First-principles data

compound	space group	case	functional	remark	result
single gas-phase pair of neutral F atoms	-	zero of energy at infinitely separated atoms, lowest electronic state obtained	scalar-relativistic PBE0	not checked against measurements	pair potential V(r) at r = 0.7 Å 56.05 eV; pair potential V(r) at r = 0.8 Å 28.21 eV; pair potential V(r) at r = 0.9 Å 13.37 eV; pair potential V(r) at r = 1 Å 5.487 eV; pair potential V(r) at r = 1.1 Å 1.397 eV; pair potential V(r) at r = 1.2 Å -0.589 eV
zinc-blende InAs	F-43m	Sn on As's site, in the growth that favours it most, with chemical potentials relative to the elements of 0 eV for Sn and -0.72 eV for As	r2SCAN+rVV10 with HSE06 band edges	a lower state may be missing; not checked against measurements	defect formation energy at the valence band maximum (q = +1) 0.99 eV
reaction Rh(acac)(CO)2(g) + 3/2 N2H4(g) → Rh(s) + 3 HCN(g) + 4 CO(g) + 5 H2(g)	-	acac: acetylacetonate	rev-vdW-DF2	this method missed its lab check, putting depositions too far uphill	ΔE_elec of reaction 8.06 eV; ΔG_rxn (200 °C, each gas at 1 bar) 0.18 eV; ΔG_rxn (300 °C, each gas at 1 bar) -1.14 eV; ΔG_rxn (400 °C, each gas at 1 bar) -2.47 eV
aqueous Si-N bond scission in SiF3-NHSiH3 (a cluster representing silicon nitride) by H3PO4 in the presence of H3O⁺	-	3 more waters included explicitly, 1 mol dm⁻³ etchant with its components already associated, proceeds associatively	ωB97M-V/C-PCM//B3LYP-D4	this method missed its lab check	ΔG of the reactant complex vs. separated reactants (25 °C) 35.1 kJ/mol; ΔG for forming the first intermediate, an adduct, from the separate reactants at 25 °C 31.7 kJ/mol; free energy of the hydrogen-transfer transition state TS2 with respect to the isolated reactants at 25 °C 48.7 kJ/mol; Gibbs free energy of the second intermediate (adduct) relative to the separated reactants at 25 °C -4.2 kJ/mol; ΔG(25 °C) for separated reactants → TS3 (H transfer accompanying Si–O formation) -6.3 kJ/mol; free energy of adduct intermediate IM3 with respect to the isolated reactants at 25 °C -33.5 kJ/mol
a-SiO2 (normal density, bond-switching model)	-	one N2 molecule, single-cell bottleneck in a ring containing 7 silicon and 7 oxygen atoms, center-to-nearest-atom distance 2.32 Å in the pristine glass, closest approach 2.53 Å between N and O, evaluated at the transition state	r2SCAN+rVV10	the glass is a bond-switching model	q_Bader(molecule) -0.03 e; separation of the bonded atoms in the molecule 1.113 Å; largest shift in position of a host atom 0.41 Å; strain energy E_strain of the host glass 0.43 eV
Ru(0001) slab with an ordered (2×2) overlayer of O adatoms in threefold hcp positions (¼ monolayer)	-	C atom (bonded to 3 H and Si; one of 3 alike) of intact adsorbed SiMe3Cl, coverage 0.99 × 10¹⁴ cm⁻²	r2SCAN ΔSCF on r2SCAN+rVV10 geometries	not checked against measurements; at best metastable, as a reacted form is lower; the hole is probably overscreened in this small cell	C 1s XPS chemical shift vs. C bonded to 3 H and Si in TMCS vapor with the work function of the adsorbate-free surface added -0.54 eV; final-state (screening) part of the C 1s shift (relative to C bonded to 3 H and Si in gaseous SiMe3Cl, after adding the adsorbate-free surface's work function) -1.54 eV
HCOOH(ads) → COOH(ads) + H(ads) on Mo(110) at a CH2CHCH2 precoverage of 2.7 nm⁻²	-	lateral cell area: 1.12 nm²	harmonic transition-state theory on r2SCAN+rVV10//rev-vdW-DF2	the same calculation in rev-vdW-DF2 missed its lab check on clean surfaces' barriers	log10(k1/s⁻¹), forward step, T = 200 °C 13.0; log10(k1/s⁻¹), forward step, T = 300 °C 13.1; log10(k1/s⁻¹), forward step, T = 400 °C 13.1; log10 of the site-normalized backward rate constant in s⁻¹ at unit coverages, 300 °C 3.8
gaseous ZnEt2(PMe3)	-	name: diethyl(trimethylphosphine)zinc	r2SCAN-D4//ωB97X-D3(BJ)	not checked against measurements; the ion is at best metastable	vertical detachment energy (VDE) of the anion as a loosely bound fragment complex 0.43 eV
one Y atom on free-standing monolayer h-BN with a four-atom hole (one N and its three neighbours) whose 6 rim atoms each carry one H	-	at its deepest site	r2SCAN+rVV10	-	vertical distance from the sheet midplane 2.04 Å; QB(Y) 0.47 e; Hirshfeld magnetic moment of Y 0.55 μ_B; net magnetic moment (spin) 1 μ_B; shortest Y–N distance d_min 2.56 Å; shortest Y–B distance d_min 2.68 Å
wurtzite CoO(0001) with 5.7 bridging OH per nm² (a model of cobalt's native oxide)	-	MoCl5 adsorbed on a full inhibitor layer of butanethiol (bound by BuSH + OH* → C4H9S* + H2O; 5.7 per nm²), less one molecule per cell,, 1.40 nm² cell	transition-state theory on optB88-vdW//r2SCAN+rVV10	not checked against measurements; it binds more strongly between the inhibitors; its electronic state is in doubt; rates may be too high at low temperature; the adsorbed precursor has a lower state, perhaps behind a barrier; the adsorbed precursor is ionized, so this holds only at about one per cell; this method nearly closes the oxide's gap; with estimated vibrations	Arrhenius activation energy for molecular desorption (400 °C) 1.08 eV; decadic logarithm of the molecular desorption rate constant in s⁻¹ at 250 °C 6.0; decadic logarithm of the molecular desorption rate constant in s⁻¹ at 400 °C 8.3; decadic logarithm of the molecular desorption rate constant in s⁻¹ at 550 °C 9.8
CF2 adsorbed on Cl-terminated Ge(100)-(2×1) with one Cl per dimer atom	-	adsorbed as the whole molecule, 0.78 per square nanometre	RPBE-D3//r2SCAN+rVV10	not checked against measurements; distant slab atoms move, so it may depend on the cell's size; at best metastable, as a reacted form is lower in r2SCAN+rVV10; a bond of the surface opens	energy of adsorption, negative when adsorption is favorable -0.56 eV
zinc-blende GaP	F-43m	interstitial H, charge -1	DFT-r2SCAN	-	distance from H to each of its 4th through 6th closest P neighbors 2.82 Å; k_stretch(H–P) for the 4th–6th nearest P 0.8 eV/Å²
the gas-phase dissociative ionization e⁻ + CFClI → CFI + Cl⁺ + 2 e⁻	-	-	r2SCAN-D4//ωB97X-D3(BJ)	not checked against measurements	reaction threshold energy from thermochemistry at 0 K 15.95 eV
cubic cobalt monoaluminide	Pm-3m	freestanding 1 nm (110) film, [001] transport, 5 ML slab, 300 K	RPBE on rescaled PBEsol geometries	not checked against measurements	G_ball/W 10.2 G₀/nm; ballistic conductance normalised to cross-sectional area 0.779 ×10¹⁵ S/m²; ballistic conductance per unit area normalised by its bulk value 1.67; (σ/τ)/(σ/τ)_bulk at equal constant τ 1.30
sinoite (disilicon dinitride oxide)	-	defect pair of a Si monovacancy and an O monovacancy, charge 0, spin 1, about C1 symmetry, nucleus: Si with 1 O at 1.62 Å and 3 N at 1.70 to 1.74 Å, 3.4 Å from the atom with the most spin	PBEsol on HSE06 geometries	the ground state is unsure	net spin within the atom's Voronoi cell 0.004 electrons
CH3CH2CO* → CH3CHCO* + H* on Co(0001)	-	-	RPBE//rev-vdW-DF2	not checked against measurements	surface reaction energy ΔE, each adsorbate in its own cell 0.30 eV